With r2SCAN+SOC, we obtain for a neutral vacant sulfur site (Va$_\text{S}$) in a sheet of ruthenium sulfide (RuS) (36-atom cell, Ru-rich) a formation energy of 3.8 eV. Calculations on a neutral vacant oxygen site (Va$_\text{O}$) (site 3 of 4) in ordered Mg$_{0.5}$Zn$_{0.5}$O in Cmmm, #65 (24-atom cell, from the pure elements) with MACE-MPA-0 (machine-learned potential) yield a formation energy of 5.3 eV. With LDA, we obtain for a neutral vacant strontium site (Va$_\text{Sr}$) in potassium strontium bromide (KSrBr$_3$) in R$\bar{3}$, #148 (30-atom cell, from the pure elements) (remark: doubtful: it includes the strain energy of another functional's geometry) a formation energy of 7.4 eV. Calculations on a neutral vacant germanium site (Va$_\text{Ge}$) (site 1 of 2) in Al$_2$Ge$_2$O$_7$ in P2$_1$/m, #11 (44-atom cell, from the pure elements) with r²SCAN yield a formation energy of 9.0 eV.